Computed values

AcCd3P3 (space group P63/mmc)
functional: r2SCAN+rVV10
hole mass (in the ab plane): 0.38 m_e
hole mass (along c): 1.6 m_e

Mn2Cr(PO4)3 (space group C2/c)
functional: r2SCAN+U
hole mass (at 3° from the normal to the bc plane): 2.0 m_e
hole mass (at 3° from c): 3.7 m_e
hole mass (along b): 4.2 m_e

Ti4Fe2Ba2O13 (space group C2/m, No. 12)
functional: r2SCAN+U
hole mass (at 3° from the normal to the ab plane): 2.0 m_e
hole mass (at 3° from a): 16 m_e
hole mass (along b): 36 m_e

C5H10Cl2CuN4 (space group P-1, No. 2)
functional: r2SCAN+rVV10
hole mass (at 8° from the normal to the bc plane): 22 m_e
hole mass (at 9° from [011]): 33 m_e

Mn5As3O12Cl (space group P63/m, No. 176)
functional: r2SCAN+U
hole mass (along c): 0.44 m_e

Ca2O2F2 (space group C2/m, No. 12)
functional: DFT-r2SCAN
hole mass (along a): 4.0 m_e
hole mass (along b): 12 m_e

AlCaRbTe3 (space group Cmcm, No. 63)
functional: r2SCAN+rVV10
hole mass (along a): 0.26 m_e
hole mass (along b): 2.4 m_e
hole mass (along c): 40 m_e

ordered Cs0.5Na0.5BF4 (space group R-3, No. 148)
functional: DFT-r2SCAN
hole mass (in the ab plane): 17 m_e

ordered Rb1.5K0.5AgAs (space group Pm, No. 6)
functional: r2SCAN+rVV10
hole mass (at 4° from [101]): 2.5 m_e
hole mass (along b): 4.0 m_e
hole mass (at 3° from [10−1]): 10 m_e

AlLiB2O5 (space group C2/c, No. 15)
functional: DFT-r2SCAN
hole mass (normal to the ab plane): 4.1 m_e
hole mass (along b): 7.2 m_e
hole mass (along a): 12 m_e

TiRb3Br7 (space group Cm, No. 8)
functional: r2SCAN+rVV10
hole mass (along [101]): 2.5 m_e
hole mass (along b): 8.6 m_e
hole mass (at 4° from [10−1]): 9.8 m_e

Fe4P3O15H3 (space group C2/c, No. 15)
functional: r2SCAN+U
hole mass (along b): 2.1 m_e
hole mass (at 31° from [101]): 2.5 m_e
hole mass (at 18° from [10−1]): 4.7 m_e

NpY2Tl3S6 (space group C2/m, No. 12)
functional: r2SCAN+rVV10
hole mass (at 2° from a): 4.1 m_e
hole mass (along b): 5.9 m_e
hole mass (at 2° from the normal to the ab plane): 41 m_e

Ti2Ba3O7 (space group Fmm2, No. 42)
functional: DFT-r2SCAN
hole mass (along a): 4.0 m_e
hole mass (along c): 4.1 m_e
hole mass (along b): 9.6 m_e

AuNaF5 (space group P-1, No. 2)
functional: DFT-r2SCAN
hole mass (at 4° from b): 11 m_e

Na2OsO4 (space group P-62m)
functional: DFT-r2SCAN
hole mass (in the ab plane): 23 m_e
hole mass (along c): 0.52 m_e

C12H19N5O2 (space group P-1)
functional: r2SCAN+rVV10
hole mass (at 15° from [10−1]): 6.1 m_e
hole mass (at 3° from [101]): 11 m_e
hole mass (at 3° from the normal to the ac plane): 34 m_e

NaBrCl3 (space group P1, No. 1)
functional: r2SCAN+rVV10
hole mass (along a): 0.91 m_e
hole mass (at 10° from the normal to the ac plane): 33 m_e

Cs3H2I3 (space group P-1, No. 2)
functional: r2SCAN+rVV10
hole mass (at 10° from a): 1.1 m_e
hole mass (at 27° from [111]): 4.3 m_e
hole mass (at 9° from [01−1]): 20 m_e

BaYFe4O7 (space group P21)
functional: r2SCAN+U
hole mass (along b): 18 m_e
hole mass (at 9° from a): 39 m_e

Sr2BiAlSe5 (space group Cmc21)
functional: r2SCAN+rVV10
hole mass (along a): 0.58 m_e
hole mass (along c): 0.76 m_e
hole mass (along b): 2.1 m_e

ordered Na0.5Li0.5TaS2 (space group P-3m1, No. 164)
functional: DFT-r2SCAN
hole mass (in the ab plane): 0.65 m_e
hole mass (along c): 0.51 m_e

Cr2SeS2 (space group Immm, No. 71)
functional: DFT-r2SCAN
hole mass (along b): 0.45 m_e
hole mass (along a): 0.76 m_e
hole mass (along c): 1.9 m_e

anti-Ruddlesden-Popper Ca4Sb2O
functional: r2SCAN+rVV10
hole mass (in the ab plane): 0.41 m_e
hole mass (along c): 0.65 m_e